Simulation summary

P63mc GaN containing 1.2×10²¹ cm⁻³ of B_Ga substitutional defects (2.78% of Ga sites), neutral dopants in a periodic supercell, undoped r2SCAN lattice parameters, without SOC | TASK on r2SCAN geometries (remark: not checked against measurements) | VBM shift upon doping, with host-core alignment 0.021 eV | retained spectral weight at the valence band maximum (VBM) 96 % | proportion of the VBM wavefunction residing on B 0.1 % | CBM shift upon doping, with host-core alignment -0.044 eV | band-unfolding weight of the CBM state 98 % | B contribution to the conduction band minimum 0.9 %
CoO (bulk) (Fm-3m), etch reaction CoO(s) + 2 HCl(g) + 2 NH3(g) → CoCl2(NH3)2(g) + H2O(g) | r2SCAN+rVV10 (remark: another spin state is close in energy) | overall reaction energy per atom removed -1.59 eV